Q: What does RPBE//r²SCAN+rVV10 give for the reaction O-H* + WF6 → O-WF5* + HF (first ligand exchange) on hydroxyl-terminated α-Al2O3(0001), 15.3 bridging OH per nm² (1.37 nm² surface cell) (remark: r2SCAN+rVV10 missed its lab check on barriers)?
A: The activation energy from an intermediate is 0.09 eV, the energy of the transition state above the separated reactants is 0.83 eV, the E_a,rev (from an intermediate) is 0.63 eV and the ΔE‡_overall, largest rise from any state to a subsequent one, desorption step included is 0.83 eV.

Task: estimate the r²SCAN-D4//ωB97X-D3(BJ) result for the gas-phase dissociative ionization e⁻ + SnH(NH2)3 → Sn(NH2)3⁺ + H + 2 e⁻ (remark: not checked against measurements; a structure keeps a stray imaginary mode).
Answer: minimum energy thermochemically required for the reaction at 0 K 9.53 eV

Task: estimate the ωB97M-V//ωB97X-D3(BJ) result for the gas-phase dissociation ZnEt(SH)⁺ → ZnEt⁺ + SH (remark: not checked against measurements).
Answer: E_diss at 0 K 1.61 eV

Q: What does a collision-limit estimate on ωB97M(2)//PBE0-D3(BJ) give for the gas-phase reaction GaMe2(SiMe3) → GaMe2 + SiMe3 (remark: not checked against measurements)?
A: The upper bound on log10(k∞/s⁻¹) at 200 °C is -14.0, the upper bound on log10(k∞/s⁻¹) at 300 °C is -8.4 and the upper bound on log10(k∞/s⁻¹) at 400 °C is -4.5.

Q: What does binary-encounter-Bethe (BEB) theory on Hartree-Fock orbitals with an ωB97M-V threshold give for gaseous BH(NMe2) (name: (dimethylamido)hydridoboron) (remark: not checked against measurements)?
A: The σ_max (total electron-impact ionization) is 9.90 Å² and the energy of the electron-impact ionisation cross-section maximum is 74 eV.

Task: estimate the transition-state theory on optB88-vdW//r²SCAN+rVV10 result for the reaction [C2H3O2]* + MoCl5 → Cl* + [C2H3O2]MoCl4* at a full inhibitor layer of acetic acid (bound by AcOH → C2H3O2* + ½ H2; 5.6 per nm²) on bare TiN(100) (1.78 nm² cell, gas at 10 Pa) (remark: not checked against measurements; each molecule is taken to wait as the bound ion; from a constrained structure, not a true saddle; the adsorbed precursor is ionized, so this holds only at about one per cell; with estimated vibrations).
Answer: Arrhenius activation energy of the reaction from the adsorbed state at 400 °C 0.81 eV, log10 of the rate constant from the adsorbed state in s⁻¹ at 400 °C 4.7 and log10 of the gross forward rate per site in s⁻¹ at 400 °C, not corrected for the reverse reaction 3.6

Q: What does CCSD(T)//ωB97X-D3(BJ) give for the gas-phase dissociative ionization e⁻ + ZrEtCl → ZrCl + C2H5⁺ + 2 e⁻ (remark: not checked against measurements; a ground state's spin is unsure)?
A: The minimum energy thermochemically required for the reaction at 0 K is 11.17 eV.

Task: estimate the HSE06 on r²SCAN+rVV10 geometries result for monoclinic (P21/c) ZrO2 with Ga on 6.25% of cation sites and F on 3.12% of anion sites (0 GPa, Zr30Ga2O62F2 quasirandom supercell, single configuration) (remark: not checked against measurements).
Answer: energy difference from the polar Pca2_1 phase, E − E(Pca2_1) -55.2 meV per formula unit

Task: estimate the r2SCAN meta-GGA result for a Zn atom (neighbours O at 1.92, 1.97, 2.00 and 2.02 Å; nearest metal Zn at 3.08 Å; 4.44 Å from the defect) at an O vacancy (charge +1; the missing O was bonded to 2 Ga and 1 Zn; nearest metals Ga at 1.9 Å, Zn at 2.3 Å, Ga at 2.4 Å, Ga at 2.9 Å and Ga at 3.3 Å) in Ga-Zn-O in the amorphous phase (Ga:Zn at. ratio 2:1) (remark: a learned potential made the glass; this form is never the stable one in HSE06).
Answer: site-projected s spin magnetisation (PAW sphere) 0.005 electrons, atomic p spin population (PAW sphere) 0.003 electrons and l = 2 spin population in the atom's PAW augmentation sphere 0.002 electrons

Task: estimate the r²SCAN+rVV10 result for the band of the torsion of NH2 bonded to Mo (one mode per cell) at the reacting site after the step O-MoCl4* + NH3 → O-MoCl3(NH2)* + HCl (earlier: MoCl5 binds at O-H and loses Cl as HCl) on α-cristobalite SiO2(101) slab bearing 4.9 single silanols (≡Si-OH) per square nanometer of surface (cell area 1.6 nm²) (remark: not checked against measurements; the product may have lower forms).
Answer: IR intensity per cell with the field normal to the surface 0.0 km/mol

Q: What does HISS give for a vacancy of N next to interstitial H in wurtzite GaN (P63mc) (net spin 1 μB at charge +1 and 0 μB at charge 0) (remark: one charge is never the lowest (negative U); such barriers missed their lab check, and real ones can be far lower)?
A: The classical thermal barrier for electron capture from the 1D configuration-coordinate model, starting charge state +1 is 0.03 eV, the Marcus barrier for electron capture in charge state +1 is 0.02 eV, the classical barrier for hole capture at charge state 0 (configuration-coordinate diagram) is 0.61 eV and the Marcus hole-capture barrier, q = 0 is 0.38 eV.

Q: What does optB88-vdW//rev-vdW-DF2 give for Cp adsorbed on Rh(111) precovered with 3.0 I per nm² (surface cell area 1.01 nm²) (remark: the same calculation in rev-vdW-DF2 missed its lab check on clean surfaces)?
A: The formation energy ΔE_f with respect to gaseous CH4 and H2 is 3.80 eV and the E_ads − E_ads(clean surface), positive if weaker is 0.10 eV.

Q: What does harmonic transition-state theory on r²SCAN+rVV10//rev-vdW-DF2 give for the reaction Ru(dmpd)2* → Ru(CH3C(CH)CHC(CH2)CH3)(dmpd)* + H* on Ru(0001) precovered with 10.1 H per nm² (1.59 nm² cell, dmpd: 2,4-dimethylpentadienyl) (remark: the same calculation in rev-vdW-DF2 missed its lab check on clean surfaces' barriers; the barrier may be too high, as the path starts above the reactants' lowest state; the search may have missed a lower arrangement of the layer; only an estimate, as no saddle converged; may be too fast, as any rise to the separated fragments isn't counted)?
A: The log10 of the forward rate constant in s⁻¹ at 200 °C is 10.0, the log10 of the forward rate constant in s⁻¹ at 300 °C is 10.5 and the log10 of the forward rate constant in s⁻¹ at 400 °C is 10.8.

Q: What does LAK on r²SCAN geometries give for a Ga atom (neighbours O at 1.85, 1.88, 1.89, 1.92 and 2.22 Å; nearest metal Ga at 2.80 Å; 4.99 Å from the defect) at an O vacancy (charge +1; the missing O was bonded to 3 Ga; nearest metals Ga at 1.6 Å, Ga at 2.8 Å, Ga at 2.9 Å, Ga at 3.2 Å and Ga at 3.3 Å) in amorphous-phase Ga2O3 (remark: a learned potential made the glass; this form is never the stable one in HSE06)?
A: The site-projected s spin magnetisation (PAW sphere) is 0.004 electrons, the atomic p spin population (PAW sphere) is 0.003 electrons and the l = 2 spin population in the atom's PAW augmentation sphere is 0.001 electrons.

Task: estimate the HSE06+rVV10 on r²SCAN+rVV10 geometries result for one Ni atom adsorbed on 4% biaxially tensile-strained free-standing pristine monolayer h-BN (remark: the same calculation in r2SCAN+rVV10 missed its lab check).
Answer: adsorption energy at the most stable site, relative to the isolated atom (positive = bound) 0.45 eV and penetration transition-state energy vs. free atom 3.34 eV

Task: estimate the ωB97M-V/SMD//B3LYP-D4 result for Al–O bond cleavage in the Al silicate cluster model [Al(OH)3-OSi(OH)3]⁻ by HF2⁻ in aqueous solution (3 added explicit waters, c(etchant) = 1 mol/L, via initial addition of the new group to the metal) (remark: this method missed its lab check; the change with temperature is unreliable; continuum solvation is poor at so high a charge; the metal has fewer neighbors than in many solids, so may react far more easily than its film; the metal may hold too few waters; ωB97M-V's barriers on metals are below measured ones; forms with a further bridge, which can be much lower, were left out).
Answer: free energy of activation ΔG_act (80 °C, max. rise from reactants or any prior minimum) 44.2 kJ mol⁻¹ and lg(k/s⁻¹) per bond from Eyring theory at 80 °C and c(etchant) = 1 mol/L 6.3

Q: What does ωB97X-D3(BJ) give for the gas-phase insertion transition state [SiBr4···SiH2]‡ leading to SiH2BrSiBr3 (singlet-state reaction)?
A: The imag. freq. (abs. value) is 108 cm⁻¹ and the net charge of the first reactant fragment from Hirshfeld population analysis is 0.12 e.

Q: What does DD-PBE0 on HSE06 geometries give for a sulfur–vacancy defect pair (S_Si–V_Si) in Si (charge +1, spin 1/2, about Cs symmetry, nucleus: Si with 4 Si at 2.35 to 2.36 Å, 3.81 Å from the atom with the most spin)?
A: The Voronoi spin population of the atom is 0.037 electrons.

Q: What does DFT-LDA give for perovskite SrTiO3 with 2 interstitial H and 1 Sr vacancy in 4 formula units (lowest arrangement found, stress-free, space group Cm, pseudocubic axes a ≤ b ≤ c) (remark: the same calculation in PBEsol on the r2SCAN+rVV10 structure missed its lab check)?
A: The high-frequency dielectric constant along a is 6.21, the b-axis optical permittivity is 5.61 and the optical dielectric constant along the c axis is 5.08.

Q: What does PBE0-D3(BJ)/SMD//B3LYP-D4 give for the aqueous cleavage of the Si-O bond of Si(OSiH3)2(CH3)-OSiH3 (a cluster model of a low-k organosilicate) by water (helped by H2SO4) (3 further explicit waters, etchant at 1 mol/L, its parts already together, associative path) (remark: this method missed its lab check)?
A: The ΔG(separated reactants → reactant complex) at 25 °C is 28.0 kJ mol⁻¹, the Gibbs free energy of the intermediate (adduct) relative to the separated reactants at 25 °C is 88.9 kJ mol⁻¹, the relative Gibbs energy of TS2 (Si-O cleavage and H transfer, 25 °C, separated reactants = 0) is 90.8 kJ mol⁻¹ and the G_rel of the product complex (25 °C, reference: infinitely separated reactants) is 36.6 kJ mol⁻¹.

Q: What does r2SCAN meta-GGA give for an O atom (bonded to 1 Ga and 3 Zn; 2.80 Å from the defect) at an O vacancy holding one H (charge -1; as H on metal; the missing O was bonded to 1 In, 1 Ga and 1 Zn; nearest metals Ga at 1.8 Å, Zn at 1.9 Å, In at 2.6 Å, Ga at 2.8 Å and Ga at 3.4 Å) in amorphous InGaZnO4 of low density (5.53 g/cm³) (remark: such values missed their lab check; a learned potential made the glass; metals trap two of the electrons, and in HSE06 such forms are almost never as stable as charge +1)?
A: The ¹⁷O NMR quadrupolar coupling parameter C_Q is -2.19 MHz and the asymmetry η_Q of the quadrupole coupling tensor is 0.33.

Q: What does PBEsol ΔSCF on r²SCAN+rVV10 geometries give for a surface Ru atom (bonded to 6 Al and 4 Ru, and to Al of the adsorbate; level with the adsorbate-free surface's top heavy atom) beside reacted AlMe2Cl (split into C2H6Al (on Ru) and Cl (on Al and Ru)) on pristine RuAl(110) (adsorbed at a surface density of 1.00 × 10¹⁴ per cm²) (remark: its lab check passed, but had no case like this; other products may be lower)?
A: The Ru 3d5/2 core-level shift with respect to the substrate line is -0.03 eV.

Task: estimate the r2SCAN meta-GGA result for a Zn atom (with a share of the trapped electrons; neighbours O at 1.95 and 2.11 Å; H at 2.01 Å; nearest metal Ga at 2.39 Å; 1.44 Å from the defect) at an O vacancy holding one H (charge -1; as H on metal; the missing O was bonded to 1 Ga and 3 Zn; nearest metals Zn at 1.4 Å, Zn at 1.9 Å, Zn at 2.0 Å, Ga at 2.3 Å and Zn at 3.3 Å) in amorphous Ga-Zn oxide (Ga:Zn = 1:5) (remark: such values missed their lab check; a learned potential made the glass; it may ionize in a larger cell; metals trap two of the electrons, and in HSE06 such forms are almost never as stable as charge +1).
Answer: electric quadrupole interaction constant C_Q(⁶⁷Zn) -37.5 MHz and asymmetry η_Q of the quadrupole coupling tensor 0.27

Task: estimate the ωB97M-V/C-PCM//B3LYP-D4 result for the F⁻-assisted Si–O hydrolysis step in the aqueous etching of SiO2 (modeled by the SiF3-OSiH3 cluster) (3 additional explicit water molecules, 1 M etchant, associative mechanism) (remark: this method missed its lab check).
Answer: ΔG_IM4 relative to the sum of the isolated reactants (adduct, T = 25 °C) -16.7 kJ mol⁻¹, free energy of intermediate 5 (adduct) at 25 °C with respect to the separated reactants 24.6 kJ mol⁻¹, ΔG(TS6, Si–O cleavage) vs. separated reactants at 25 °C 21.5 kJ mol⁻¹ and G_rel of the product complex (25 °C, reference: infinitely separated reactants) -13.2 kJ mol⁻¹